PBE+D3 run on CuAu-type NaBi (1 1 0) surface, 4.8 Å thick finished: density of electronic states g(E) within roughly 0.2 eV on either side of the Fermi level = 0.377 states/eV per atom
GGA-PBEsol run on Au4Ag (C2/m) finished: density of electronic states g(E) within roughly 0.2 eV on either side of the Fermi level = 0.276 states/eV per atom
r²SCAN run on WTiC2 (R-3m) finished: density of electronic states g(E) within roughly 0.2 eV on either side of the Fermi level = 0.286 states/eV per atom, mean Fermi speed = 6.399 10⁵ m/s
GGA-PBEsol run on Ba2CuO3 (0 0 1) surface (Immm), 13.0 Å thick (remark: doubtful) finished: density of electronic states g(E) within roughly 0.2 eV on either side of the Fermi level = 0.112 states/eV per atom
GGA-PBEsol run on MgLu2Ga (Fm-3m) finished: density of electronic states g(E) within roughly 0.2 eV on either side of the Fermi level = 0.610 states/eV per atom, mean Fermi speed = 3.769 10⁵ m/s
WC run on V2WTi (Fm-3m) finished: density of electronic states g(E) within roughly 0.2 eV on either side of the Fermi level = 1.682 states/eV per atom, mean Fermi speed = 3.772 10⁵ m/s
LDA run on rock-salt zirconium mononitride (0 0 1) surface, 11.5 Å thick finished: density of electronic states g(E) within roughly 0.2 eV on either side of the Fermi level = 0.340 states/eV per atom
LDA run on YTiGe (P4/nmm), (100) surface, 10.0 Å film finished: density of electronic states g(E) within roughly 0.2 eV on either side of the Fermi level = 1.276 states/eV per atom
GGA-PBE run on TiTaC2 (11-20) surface (R-3m), 9.3 Å thick finished: density of electronic states g(E) within roughly 0.2 eV on either side of the Fermi level = 0.373 states/eV per atom
GGA-PBE run on Hf2TiC3 (Immm) finished: density of electronic states g(E) within roughly 0.2 eV on either side of the Fermi level = 0.144 states/eV per atom
LDA run on iron palladium (11-20) surface (R-3m), 6.7 Å thick finished: density of electronic states g(E) within roughly 0.2 eV on either side of the Fermi level = 0.944 states/eV per atom, spin polarization near the Fermi level = -66.10 %, highest spin moment of any atom = 3.083 Bohr magnetons
GGA-PBEsol run on diiron boride (1 0 1) surface (I4/mcm), 6.4 Å thick finished: density of electronic states g(E) within roughly 0.2 eV on either side of the Fermi level = 0.848 states/eV per atom, spin polarization near the Fermi level = -36.25 %, highest spin moment of any atom = 2.473 Bohr magnetons
vdW-DF-cx run on HgIn2, film with its surfaces parallel to the (100) planes, thickness ≈ 9 Å, Au substituted for the outermost Hg (remark: doubtful) finished: density of electronic states g(E) within roughly 0.2 eV on either side of the Fermi level = 0.467 states/eV per atom
GGA-PBE run on TiNbO4 (I-4m2) finished: density of electronic states g(E) within roughly 0.2 eV on either side of the Fermi level = 0.586 states/eV per atom, spin polarization near the Fermi level = 70.28 %, highest spin moment of any atom = 0.350 Bohr magnetons
GGA-PBE run on ruthenium metal, film with its surfaces parallel to the (001) planes, thickness ≈ 10 Å, Cu substituted for the outermost Ru finished: density of electronic states g(E) within roughly 0.2 eV on either side of the Fermi level = 1.367 states/eV per atom
GGA-PBEsol run on RuNiGe2 (P4/mmm) finished: density of electronic states g(E) within roughly 0.2 eV on either side of the Fermi level = 0.501 states/eV per atom, mean Fermi speed = 4.255 10⁵ m/s, polycrystalline shear modulus in the Voigt-Reuss-Hill approximation = 46.65 GPa, Young's modulus (Voigt–Reuss–Hill average) = 129.5 GPa, elastic tensor component C11 = 282.6 GPa, elastic tensor component C12 = 142.7 GPa
LDA run on beta-manganese monoboride (0 0 1) surface, 6.1 Å thick finished: density of electronic states g(E) within roughly 0.2 eV on either side of the Fermi level = 0.897 states/eV per atom, spin polarization near the Fermi level = 35.11 %, highest spin moment of any atom = 2.022 Bohr magnetons
GGA-PBEsol run on Hf5C2N3 (R-3m), (100) surface, 11.1 Å film finished: density of electronic states g(E) within roughly 0.2 eV on either side of the Fermi level = 0.320 states/eV per atom
r²SCAN run on CoPt2Cu (1 1 0) surface (Pmmm), 8.6 Å thick finished: density of electronic states g(E) within roughly 0.2 eV on either side of the Fermi level = 0.681 states/eV per atom, highest spin moment of any atom = 2.245 Bohr magnetons
GGA-PBE run on dihafnium sulfide (10-10) surface (P63/mmc), 11.7 Å thick finished: density of electronic states g(E) within roughly 0.2 eV on either side of the Fermi level = 0.708 states/eV per atom
r2SCAN+SOC run on ThPd2H2 (P6/mmm), (11-20) surface, 9.2 Å film finished: density of electronic states g(E) within roughly 0.2 eV on either side of the Fermi level = 0.443 states/eV per atom
LDA run on AuCuAl2 (P21/m) finished: density of electronic states g(E) within roughly 0.2 eV on either side of the Fermi level = 0.230 states/eV per atom
GGA-PBEsol run on PtNiCuAl3 (P4mm) finished: density of electronic states g(E) within roughly 0.2 eV on either side of the Fermi level = 0.297 states/eV per atom
r²SCAN run on Rb2SbCl6 (Fm-3m), (111) surface, 17.5 Å film finished: density of electronic states g(E) within roughly 0.2 eV on either side of the Fermi level = 0.393 states/eV per atom